Computed values

ferroelectric lithium niobate (R3c), ε_[1-100] = -2%, uniaxial | AM05 (remark: doubtful) | mean electron mass: 1.35 electron masses
Hg4S2SeTe (P3m1) | PET-OMat-S (machine-learned potential) | shear modulus (Hill average): 13.27 GPa | Young's modulus (Hill average): 35.96 GPa | elastic constant C11: 58.95 GPa | elastic constant C12: 32.92 GPa | elastic constant C13: 29.32 GPa | elastic constant C33: 70.57 GPa